Calculated properties

At the r2SCAN level, As1 Ga2 Li1 Se2 [I-4m2] (carriers: holes, per-atom: 0.1) shows a superconducting temperature with 0.1 holes per atom in r2SCAN of 0.3 K, a superconducting temperature by anisotropic theory with 0.1 holes per atom in r2SCAN of 0.3 K, an electron-phonon coupling λ with 0.1 holes per atom in r2SCAN of 0.39 and a logarithmic mean energy of the phonons that couple with 0.1 holes per atom in r2SCAN of 9.3 meV.

According to r2SCAN, B1 C1 Li1 [P63/mmc] (carriers: holes, per-atom: 0.1) has a superconducting temperature with 0.1 holes per atom in r2SCAN of 43.3 K, a superconducting temperature by anisotropic theory with 0.1 holes per atom in r2SCAN of 82.1 K, an electron-phonon coupling λ with 0.1 holes per atom in r2SCAN of 0.90 and a logarithmic mean energy of the phonons that couple with 0.1 holes per atom in r2SCAN of 63.3 meV.

According to r2SCAN, Cd2 Cu1 Ga1 Te4 [I-4] (carriers: holes, per-atom: 0.1) has a superconducting temperature with 0.1 holes per atom in r2SCAN of 0.0 K, a superconducting temperature by anisotropic theory with 0.1 holes per atom in r2SCAN of 0.0 K, an electron-phonon coupling λ with 0.1 holes per atom in r2SCAN of 0.24 and a logarithmic mean energy of the phonons that couple with 0.1 holes per atom in r2SCAN of 7.4 meV.

According to r2SCAN, CuAu-ordered GaAlAs2 [P-4m2] (carriers: holes, per-atom: 0.1) has a superconducting temperature with 0.1 holes per atom in r2SCAN of 0.3 K, a superconducting temperature by anisotropic theory with 0.1 holes per atom in r2SCAN of 0.3 K, an electron-phonon coupling λ with 0.1 holes per atom in r2SCAN of 0.35 and a logarithmic mean energy of the phonons that couple with 0.1 holes per atom in r2SCAN of 17.8 meV.

At the r2SCAN level, Ba1 Mg5 P4 [P-3m1] (carriers: holes, per-atom: 0.1) shows a superconducting temperature with 0.1 holes per atom in r2SCAN of 0.0 K, a superconducting temperature by anisotropic theory with 0.1 holes per atom in r2SCAN of 0.0 K, an electron-phonon coupling λ with 0.1 holes per atom in r2SCAN of 0.28 and a logarithmic mean energy of the phonons that couple with 0.1 holes per atom in r2SCAN of 17.2 meV.

At the r2SCAN level, Cd2ZnS3 [Cmc21] (carriers: holes, per-atom: 0.1) shows a superconducting temperature with 0.1 holes per atom in r2SCAN of 0.0 K, a superconducting temperature by anisotropic theory with 0.1 holes per atom in r2SCAN of 0.0 K, an electron-phonon coupling λ with 0.1 holes per atom in r2SCAN of 0.20 and a logarithmic mean energy of the phonons that couple with 0.1 holes per atom in r2SCAN of 8.2 meV.

At the r2SCAN level, Ag2CdSnSeS3 [Pc] (carriers: holes, per-atom: 0.1) shows a superconducting temperature with 0.1 holes per atom in r2SCAN of 0.3 K, a superconducting temperature by anisotropic theory with 0.1 holes per atom in r2SCAN of 0.3 K, an electron-phonon coupling λ with 0.1 holes per atom in r2SCAN of 0.40 and a logarithmic mean energy of the phonons that couple with 0.1 holes per atom in r2SCAN of 7.5 meV.

According to r2SCAN, zincblende MgTe (carriers: holes, per-atom: 0.1) has a superconducting temperature with 0.1 holes per atom in r2SCAN of 1.4 K, a superconducting temperature by anisotropic theory with 0.1 holes per atom in r2SCAN of 1.4 K, an electron-phonon coupling λ with 0.1 holes per atom in r2SCAN of 0.84 and a logarithmic mean energy of the phonons that couple with 0.1 holes per atom in r2SCAN of 2.8 meV.